A Ga atom (neighbours O at 1.86, 1.86, 1.87 and 1.90 Å; nearest metal Zn at 2.76 Å; 1.98 Å from the defect) at an O vacancy (charge +2; the missing O was bonded to 2 Ga and 1 Zn; nearest metals Ga at 2.0 Å, Zn at 2.5 Å, Zn at 3.1 Å, Ga at 3.2 Å and Zn at 3.4 Å) in amorphous In-Ga-Zn oxide (In:Ga:Zn = 1:3:6) was studied in r2SCAN (remark: such values missed their lab check; a learned potential made the glass; includes a lasting rearrangement of the glass), where its C_Q(⁷¹Ga) equals 28.9 MHz and its quadrupolar asymmetry equals 0.34.
Within rev-vdW-DF2, the band of the C-H stretch of CH bonded to two C and Ru (the lower in wavenumber of 2 such; one mode per cell) at the reacting site after the step Ru(EtCp)2 → C14H17Ru* + H* (Ru(EtCp)2 dissociates at a C-H bond of an ethyl's CH3) on bare iridium (111) substrate (cell area 1.0 nm²) (remark: not checked against measurements; the product may have lower forms) is found to have an absolute IR intensity A per cell (E-field perpendicular to the surface) of 0.2 km/mol.
the precursor complex for gas-phase protolysis, MoO2I2 + HN(CH3)2 → MoO2(N(CH3)2)I + HI (singlet spin state) was studied in ωB97X-D3(BJ), where its entropy with respect to the infinitely separated reactants (298 K, 1 bar) equals -176.5 J/(mol K) and its sum of Hirshfeld charges on the atoms of the first reactant equals -0.26 e.
Within HSE06, migration of the Cr interstitial in fluorite CaF2 (path: the lowest for long-range travel, charge +1) (remark: depends on the cell's size; the supercell may bias an open shell's anisotropy; not checked against measurements) is found to have a lowest principal value of the elastic dipole difference, saddle point minus orientation-averaged ground state (positive = expansive) of 0.0 eV, a second-largest eigenvalue of the migration dipole tensor P_sad − ⟨P_gs⟩, ground state averaged over its orientations, positive sign for dilation of 8.5 eV and a largest principal value of the saddle-point elastic dipole tensor relative to the orientationally averaged ground-state dipole tensor (positive for lattice expansion) of 14.6 eV.
An O atom (bonded to 2 In and 1 Ga; 3.50 Å from the defect) at interstitial H (charge +1; as a hydroxyl; nearest metals In at 2.5 Å, In at 2.5 Å, In at 2.7 Å, Zn at 3.0 Å and In at 3.3 Å) in a-InGaZnO (In:Ga:Zn = 2:1:2) was studied in HSE06 on r²SCAN geometries (remark: such values missed their lab check; a learned potential made the glass), where its ¹⁷O quadrupolar coupling constant C_Q equals 6.38 MHz.
Within PBEsol ΔSCF on HSE06 geometries, an O atom (bonded to 4 Hf at 2.17 to 2.22 Å; 3.2 Å from the defect's centre; 2.6 Å into the monoclinic HfO2 from the interface) at an O vacancy (charge +1; spin moment 1 μB; 0.8 Å into the monoclinic HfO2 from the interface) in a stack of amorphous SiO2 with a monoclinic HfO2(001) overlayer (remark: atoms' shifts narrowly missed their lab check; one small model of the interface) is found to have an O 1s core-level shift in the initial-state approximation, with respect to the same atom in the absence of the defect of 0.39 eV and a core-hole screening contribution to the O 1s shift with respect to the same atom in the absence of the defect of -0.02 eV.
C substituting for O, with H added, near the a-Al2O3/a-InGaZnO4 interface (0.1 Å into the a-InGaZnO4 from interface 2) was studied in HSE06 (remark: one site in one model; the passivant doesn't stay bonded at the defect), where its net spin moment, q = +5 equals 0.00 μB.
An O atom (neighbours Ga at 1.86 Å (which has 4 O), In at 2.11 Å (5 O), In at 2.29 Å (5 O), In at 2.53 Å (6 O); 2.48 Å from the defect) at interstitial H (charge -1; as H on metal; nearest metals Zn at 1.7 Å, In at 1.9 Å, Zn at 2.5 Å, Ga at 2.9 Å and In at 3.2 Å) in a-InGaZnO (In:Ga:Zn = 5:1:3) was studied in r2SCAN (remark: such values missed their lab check; a learned potential made the glass; usually not the lowest form at this charge), where its ¹⁷O quadrupolar coupling constant C_Q equals 4.12 MHz and its quadrupolar asymmetry equals 0.77.
The La–W complex (La(Zr)–W(Hf)) in ZrHfO4 (space group Pc) (polar orthorhombic phase, Hf and Zr in alternate (001) planes, charge -3, spin 1, about C1 symmetry, nucleus: O with 2 Zr at 2.00 to 2.10 Å and 1 W at 2.07 Å, 2.07 Å from the atom with the most spin) was studied in DD-PBE0 on HSE06 geometries (remark: the sign means little, as η is near 1), where its quadrupolar coupling constant χ of oxygen-17 equals 1.83 MHz.
an adsorbed molybdenum cluster of 2 atoms on clean GaAs(110) (most stable structure found, including reactions with the surface) was studied in rev-vdW-DF2 (remark: the same calculation in r2SCAN+rVV10 missed its lab check; an atom lies within the surface; it reacts with the surface, and a lower structure may well be missing), where its formation energy per metal atom (reference: bulk metal) equals 2.04 eV.
Within PBEsol, polar o-phase Hf0.5Zr0.5O2 (Pca21, No. 29) with Se at an anion-site fraction of 1.56% (stress-free, one SQS (Hf16Zr16O63Se), homogeneous switching, polar layers become spacers and spacers become polar) (remark: not checked against measurements) is found to have a total energy change on polarization reversal with the dopant configuration frozen of 26.5 meV per formula unit and a spontaneous polarisation along c, taken as half the switched charge of 51.1 μC cm⁻².
Within transition-state theory on PBEsol with r²SCAN+rVV10's prefactor, a single Co adatom on one layer of pseudomorphic Cu on Ru(0001) (remark: not checked against measurements; the adatom is metastable, as it's lower once it enters or rearranges the surface; functionals disagree on its spin; the added element's arrangement is assumed) is found to have an adatom hop rate per path along the easy diffusion direction at 25 °C of 4.4e+07 s⁻¹, an adatom hop rate per path along the easy diffusion direction at 100 °C of 4e+08 s⁻¹, an adatom hop rate per path along the easy diffusion direction at 250 °C of 4.9e+09 s⁻¹ and an adatom hop rate per path along the easy diffusion direction at 400 °C of 2e+10 s⁻¹.
Zn on Al's site next to interstitial H in α-Al2O3 (space group R-3c) (charge +1, spin 1/2, about C1 symmetry, nucleus: Al with 6 O at 1.82 to 1.98 Å, 1.89 Å from the atom with the most spin) was studied in PBEsol on HSE06 geometries, where its ²⁷Al quadrupolar coupling constant equals -2.24 MHz and its integrated spin magnetization in the atom's Voronoi volume equals -0.004 electrons.
The reaction Ga-O + CH3OH → Ga-OCH3 + H-O of one molecule with one Ga-O bond in a-InGaZnO4 (one scissile bond (1.91 Å, chosen for a low TS), attacked Ga center bound to 5 O, leaving-group O to 2 Ga and 1 In at 104° and 105° to the scissile bond) was studied in PBE0-D3(BJ) on r²SCAN+rVV10 geometries (remark: barely checked against measurements; a learned potential made the glass; other bonds change too; probably about 0.2 eV too low, to judge by coupled cluster on molecules; the search is unsure in glasses with a metal), where its TS energy (relative to the isolated molecule and bare glass) equals 0.73 eV.
The reaction Si-H + NH3 → Si-NH2 + H2 of one molecule with one Si-H bond in a-Si:H with C_H = 10 at.% (simulation cell: H12Si108) (at one 1.5 Å bond picked as typical, with the attacked Si bonded to H at 1.50, Si at 2.35, Si at 2.36 and Si at 2.36 Å, and the leaving H to 1 Si, at the transition state) was studied in r²SCAN+rVV10 (remark: a learned potential made the glass; the highest of 2 saddles), where its Bader atomic charge Q of the attacked silicon centre equals 0.46 e, its Bader charge of the leaving hydrogen equals -0.44 e, its Bader charge on the N atom of the molecule equals -1.53 e and its Bader charge on the transferred H atom equals 0.33 e.
An O atom (of a hydroxyl; neighbours Zn at 2.06 Å (which has 5 O), Zn at 2.07 Å (4 O), Zn at 2.10 Å (3 O); H at 0.970 Å; 0.97 Å from the defect) at interstitial H (charge -1; as a hydroxyl; nearest metals Zn at 2.3 Å, Zn at 2.3 Å, Zn at 2.4 Å, Zn at 2.4 Å and Zn at 2.5 Å) in amorphous gallium-zinc oxide (1:5 Ga:Zn) was studied in LAK on r²SCAN geometries (remark: such values missed their lab check; a learned potential made the glass; it may ionize in a larger cell; metals trap two of the electrons, and in HSE06 such forms are almost never as stable as charge +1; includes a lasting rearrangement of the glass), where its ¹⁷O quadrupolar coupling constant C_Q equals -5.65 MHz and its quadrupolar asymmetry equals 0.56.